Crystal & Space group & System & Functional & E_strained − E_unstrained [meV/atom] & Average in-plane stress (σ_xx + σ_yy)/2 (tensile > 0) [GPa] \\
\hline
Ba₃HfZrTiO₉ & P3m1 & (0001) plane strained biaxially by +1% & PBEsol & 2.825 & 3.247 \\